Calculated properties

The F recoil in aluminum trifluoride (α-AlF3 lattice, atom bound to 2 Al, 176-atom simulation cell, 0 K, knock-on along [-0.81 -0.19 1 0.1], 79° from the nearest bond direction, trajectory line passing 0.8 Å from the F atom 3.3 Å in front, single simulation with 35.7 eV given to the recoil) was studied in r2SCAN molecular dynamics, where its PKA displacement at t = 2.95 fs equals 0.56 Å, its PKA displacement at t = 4.14 fs equals 0.78 Å, its PKA displacement at t = 5.94 fs equals 1.11 Å, its PKA displacement at t = 9.07 fs equals 1.64 Å, its PKA displacement at t = 13.95 fs equals 2.34 Å and its PKA displacement at t = 20.49 fs equals 2.75 Å.
Within r2SCAN molecular dynamics, the O recoil in indium gallium zinc oxide (Ga/Zn-ordered layered cell with b shortest and c longest, coordinated by 2 Ga and 2 Zn, 182-atom cell, 0 K, kick direction [0.39 -1 -0.17], 62° off the closest bond direction, missing the O atom 4.2 Å downrange by 0.5 Å, one MD trajectory at 14.3 eV recoil energy) (remark: may be off, as a trajectory didn't conserve energy well) is found to have a PKA displacement at t = 2.57 fs of 0.34 Å, a PKA displacement at t = 4.29 fs of 0.55 Å, a PKA displacement at t = 6.03 fs of 0.77 Å, a PKA displacement at t = 8.74 fs of 1.08 Å, a PKA displacement at t = 12.58 fs of 1.50 Å and a PKA displacement at t = 19.1 fs of 2.08 Å.